Computed values

When the reaction Sn (adatom) + Ga (top layer) → Sn (top layer) + Ga (adatom) (incorporation of an adatom) on bare GaSb(110) (A = 1.58 nm² per surface cell) is calculated with r2SCAN+rVV10 (remark: not checked against measurements), the E_incorp (negative if energetically favourable) is -0.10 eV. When the reaction Bi (adatom) + As (top layer) → Bi (top layer) + As (adatom) (incorporation of an adatom) on bare GaAs(110) (A = 1.35 nm² per surface cell) is calculated with r2SCAN+rVV10 (remark: not checked against measurements), the E_incorp (negative if energetically favourable) is 0.73 eV. We ran HSE06-D3(BJ)//r2SCAN+rVV10 on the reaction Te (adatom) + As (top layer) → Te (top layer) + As (adatom) (incorporation of an adatom) on clean Si(001)-(2×1) with a top layer of As (A = 2.36 nm² per surface cell) (remark: not checked against measurements) and found that its E_incorp (negative if energetically favourable) is 0.90 eV.